According to DFT (PBEsol), the WTiO4 (110) surface [I4_1md] (9.5 Å slab) has a computed band gap of 0.00 eV.